Crystal	Space group	Case	Theory	Remark	Result
V5Te4	I4/m	-	PBEsol	-	V/N 19.6 A^3/atom
BaSr	P-3m1	(10-10) surface, 3.7 Å film	r²SCAN	doubtful	electronic DOS in a window of about ±0.2 eV centered on the Fermi energy 2.131 states/eV per atom
Mn2AgAl3	P4/mmm	neutral Al vacancy (next to 4 Al and 8 Mn), 24-atom cell	PBEsol+DMFT	-	highest long-lived on-site d-electron moment in the paramagnetic (PM) phase 2.728 μ_B; maximum instantaneous local moment of a d shell 3.077 μ_B
AlRhCl6	-	Pt_Rh in a sheet, 1 out of 4	GAM	doubtful: it includes the strain energy of another functional's geometry	substitution energy E_sub 1.09 eV
orthorhombic Ga3PtRh11La6As9	C222	-	BEEF-vdW	-	electronic DOS in a window of about ±0.4 eV centered on the Fermi energy 0.685 states/eV per atom
rhombohedral Al3Ga2P5	R3m	(11-20) face, d_slab = 3.9 Å	HSEsol	-	computed band gap 2.81 eV
Zr2ScMg	-	(110)-oriented film, ≈9 Å thick, Mg → Li substitution at the outermost Mg sites	PBEsol	-	vacuum work function 3.47 eV
parkerite-type Bi2Ni3Se2	-	Al_Ni (site 1 of 3), 1 out of 12	r²SCAN	-	a 11.26 Å; lattice parameter b 8.312 Å; unit cell dimension c 8.129 Å; average distance from the dopant site to its 2 nearest neighbors 2.413 Å; relative change in mean atomic volume 1.769 %